First-principles data

Q: What does optB86b-vdW on r2SCAN geometries give for migration of the Cr interstitial in Nb4N3 in I4/mmm (remark: not checked against measurements)?
A: The 3D migration barrier is 2.56 eV and the highest saddle-point energy along the Cr diffusion path relative to bulk Cr is 7.39 eV.

Q: What does PBEsol on r2SCAN geometries give for Mo diffusion via vacancies in Ni2Si (dinickel silicide) in Pnma (at a Ni lattice site with a paired Ni vacancy, cell axes ordered b < a < c) (remark: not checked against measurements; activation energies built on it missed their lab check)?
A: The migration energy along [010] is 1.84 eV, the upper-bound activation energy for migration in three dimensions is 2.26 eV and the maximum saddle-point energy of the dopant-moving jumps, with the lowest dopant–vacancy pair as zero is 1.54 eV.

Task: estimate the optB86b-vdW on r2SCAN geometries result for Bi diffusion via vacancies in TaN (tantalum(III) nitride) in P-6m2 (on the Ta sublattice, in a pair with one Ta vacancy) (remark: not checked against measurements; a structure wasn't relaxed in its final electronic state; activation energies built on it missed their lab check).
Answer: in-plane migration barrier, (001) plane 3.86 eV, upper-bound activation energy for migration in three dimensions 4.18 eV and maximum saddle-point energy of the dopant-moving jumps, with the lowest dopant–vacancy pair as zero 1.87 eV

Q: What does optB86b-vdW on r2SCAN geometries give for Hf migration by the vacancy mechanism in Ni2Al3 in P-3m1 (on Al's site, paired with a vacancy of Al) (remark: not checked against measurements; an upper bound; activation energies built on it missed their lab check)?
A: The in-plane migration barrier, (001) plane is 1.17 eV, the upper-bound activation energy for migration in three dimensions is 1.49 eV and the maximum saddle-point energy of the dopant-moving jumps, with the lowest dopant–vacancy pair as zero is 0.59 eV.